{"compound": "perovskite BiSrO3", "method": "r2SCAN", "crystallographic density Dx [g/cm^3]": 7.39, "ΔE vs. competing phases [meV per atom]": -3, "E_coh per atom [eV atom⁻¹]": 4.52}
{"compound": "Ti8Nb2Os", "space_group": "C2/m", "method": "r2SCAN", "crystallographic density Dx [g/cm^3]": 6.79, "ΔE vs. competing phases [meV per atom]": 30, "E_coh per atom [eV atom⁻¹]": 5.44, "DOS at the Fermi level [per eV per atom]": 1.09}
{"compound": "Fe4Ti2O9", "space_group": "P1", "method": "r2SCAN", "crystallographic density Dx [g/cm^3]": 5.01, "ΔE vs. competing phases [meV per atom]": 23, "E_coh per atom [eV atom⁻¹]": 5.84}
{"compound": "CuAsS", "space_group": "Pbcn", "method": "r2SCAN", "crystallographic density Dx [g/cm^3]": 4.90, "ΔE vs. competing phases [meV per atom]": 7, "E_coh per atom [eV atom⁻¹]": 3.47, "expt.": "CuAsS (lautite, Pna21): density = 4.818 g/cm³ (calculated from X-ray cell)"}